C16H16N2S4 (P-1, No. 2) by HSE06+D3(BJ) (remark: doubtful: it includes the strain energy of another functional's geometry) -> ΔHf -0.01 eV per atom
Mg2Cd5Te7 (R3m, No. 160) by GGA-PBEsol -> ΔHf -0.50 eV per atom